First-principles data

[DFT (r2SCAN)] PbN3Cl (P2_1/m): cell volume per atom = 17.2 Å³ per atom
[DFT (r2SCAN)] RbCsNa2SeS (Imm2): electron effective mass = 0.28 m_e
[DFT (r2SCAN)] Bi2S2Te (I4/mmm): density = 7.251 g/cm3, mean NN distance = 2.935 angstrom, lattice parameter a = 4.601 angstrom, lattice parameter c = 13.19 angstrom, average S-site bond length (4 nearest neighbors) = 2.737 angstrom
[HSE06+D3] Na2ZrCl6 (R-3): lowest zone-center optical phonon frequency (negative if imaginary) = 41.50 1/cm
[hybrid DFT (HSE06)] Sr2NiCuSb2 (P-6m2): formation energy per atom = -0.79 eV/atom
[DD-PBE0] Hf2ZrS3Se3 (P3m1), at 2 GPa: calculated smallest direct gap = 1.456 eV
[MACE-MPA-0 (machine-learned potential)] Ag3BiTe4 (C2/m): cell volume per atom = 28.3 Å³ per atom
[r2SCAN-L] PtRuCuAl3 (Pmm2): N(E) within ~0.2 eV of E_F = 0.583 states/eV per atom
[PET-OMat-S (machine-learned potential)] Fe2Zn2Ge (P-3m1): lowest zone-center optical phonon frequency (negative if imaginary) = 55.26 1/cm
[PET-OMat-S (machine-learned potential)] Mn2Bi (P4/nmm) (remark: not the ground state): c44 = 24.93 GPa, polycrystalline Poisson's ratio ν (Hill average) = 0.300, speed of sound (longitudinal, polycrystalline) = 3.080 km/s, aggregate shear-wave velocity V_S = 1.645 km/s, θ_D^el = 204.9 K
[DFT (PBEsol)] B2 TiRu (Pm-3m), sheared by +6.75% between the [001] and [110] axes: lowest zone-center optical phonon frequency (negative if imaginary) = 212.0 1/cm
[DFT (PBEsol)] Pd7In (Fm-3m): Hill-averaged shear modulus G_H = 54.90 GPa, modulus of elasticity (Hill average) = 150.2 GPa, c11 = 230.2 GPa, c12 = 169.1 GPa, c44 = 81.29 GPa, polycrystalline Poisson's ratio ν (Hill average) = 0.368
[vdW-DF2] Ta3Ti2CN4 (P-6m2), lattice parameters set to Ta3V2CN4 values: N(E) within ~0.2 eV of E_F = 0.509 states/eV per atom, maximum local spin moment = 0.001 Bohr magnetons
[LAK] SrAsH (P2_1/m), +0.8% (010) biaxial strain: cell volume per atom = 23.4 Å³ per atom
[hybrid DFT (HSE06)] L12 FePd3 (Pm-3m): total magnetic moment per atom = 1.16 Bohr magnetons per atom; vs experimental value: saturation moment per atom 0.975 μB (Cu3Au type (L1_2))
[HLE16] AgHfVO5 (C2/c): ε_∞ (isotropic average) = 4.308, directionally averaged long-wavelength refractive index = 2.076
[MS-PBEl] Ti2PdTe3Se3 (R3), lattice parameters set to PdPt2Te3Se3 values: N(E) within ~0.2 eV of E_F = 0.566 states/eV per atom
[r2SCAN+D3(BJ)] BaSb2O4 (R-3m): hole effective mass m_h* harmonically averaged over directions = 1.604 m_e
[DFT (PBEsol)] quaternary Heusler MnCoNiSn, +1% (001) biaxial strain: lowest zone-center optical phonon frequency (negative if imaginary) = 177.5 1/cm
[DFT-LDA] Au5ZnAl2 (Cmmm) (remark: doubtful: it includes the strain energy of another functional's geometry): formation energy per atom = -0.29 eV/atom
[DFT (r2SCAN)] Co5Al4Ge (P4/mmm), +0.5% uniaxial strain along [001]: average lateral strain = -0.158 %
[RPA@r2SCAN] NaAsH2 (Cm) (remark: doubtful: it includes the strain energy of another functional's geometry): formation energy per atom = -0.16 eV/atom
[DFT (r2SCAN)] Cs3KLi2P2 (Pm) (remark: doubtful): hole effective mass m_h* harmonically averaged over directions = 1.966 m_e
[optPBE-vdW] InGa3As3Sb (Pm): calculated band gap E_g = 0.00 eV